DFT results

MACE-MPA-0 (machine-learned potential) run on InN5Sc2Y2 [I4mm], (001) plane strained biaxially by +2%, remaining dimensions unchanged finished: E_strained − E_unstrained = 12.59 meV atom⁻¹, avg. in-plane stress (+ = tension) = 7.119 GPa
DFT (PBEsol) run on Ge2SbScTe2 [P4mm], -1% equibiaxial strain in (001) finished: E_strained − E_unstrained = 1.843 meV atom⁻¹, avg. in-plane stress (+ = tension) = -1.236 GPa
PET-OMat-S (machine-learned potential) run on ordered TiGa0.5Al0.5 [Cmmm], +1.5% uniaxial deformation along [010], cell otherwise fixed finished: E_strained − E_unstrained = 1.960 meV atom⁻¹, uniaxial stress σ (positive in tension) = 2.603 GPa
DFT (PBEsol) run on O6Si2Ti [C222], +2% equibiaxial strain in (001) finished: E_strained − E_unstrained = 4.012 meV atom⁻¹, avg. in-plane stress (+ = tension) = 2.038 GPa